DFT results

Pd₂Co₂Sr₃BaN₂ (Fmmm), (010) plane strained biaxially by +1%
functional: DFT-PBEsol
remark: without LO-TO splitting
maximum zone-center phonon frequency (no LO-TO splitting): 817 cm⁻¹

CaMgTe2 (R-3m)
functional: DFT-r2SCAN
directional harmonic mean hole mass ⟨1/mh*⟩⁻¹: 0.368 m_e

Al₃Fe₂Mn (P4/mmm), at 12 gigapascals
functional: DFT-r2SCAN
remark: without LO-TO splitting
maximum zone-center phonon frequency (no LO-TO splitting): 394 cm⁻¹

BeAg2TiSe4 (I-4)
functional: r2SCAN+rVV10
average electron effective mass: 1.08 m_e

Cs3RbTe2 (P-4m2), -0.75% biaxial strain in the (001) plane
functional: r2SCAN+D3(BJ)
strain energy: 0.356 meV atom⁻¹
mean biaxial stress (tension positive): -0.135 GPa

SnW₃S₇Se (P3m1)
functional: DFT-r2SCAN
remark: doubtful: it includes the strain energy of another functional's geometry
ΔEf: -0.62 eV/atom

hR24-tungsten triboride (R3̄m)
functional: SG4
bulk modulus: 304 GPa

Al₂Ge (P6₃/mmc)
functional: PBEsol+D3
lowest zone-center optical phonon frequency (negative if imaginary): 37.20 cm⁻¹

V4GaGe (P4/mmm), +2% biaxial strain in the (001) plane
functional: DFT-HSE06
volume: 13.8 Å³/atom

manganese disulfide (R3̄m)
functional: N12
density of states within about 0.2 eV of the Fermi energy: 0.367 states/eV per atom
mean Fermi speed: 1.908 10⁵ m/s
spin polarization near the Fermi level: -25.28 %
largest atomic spin magnetic moment: 2.756 μB
lab value: MnS2 (pyrite, Pa-3): ordered moment = 5 μB (for Mn)

WSTe (R3m), (0001) plane strained biaxially by -1%
functional: rVV10
volume: 22.1 Å³/atom

PtTiSi (F4̄3m)
functional: DFT-PBEsol
polycrystalline shear modulus in the Voigt-Reuss-Hill approximation: 73.90 GPa
Young's modulus E in the Hill approximation: 195.1 GPa
structural energy difference relative to the Pnma form: 91.35 meV atom⁻¹
Poisson's ratio (Hill): 0.320
polycrystalline longitudinal sound velocity: 5.554 km/s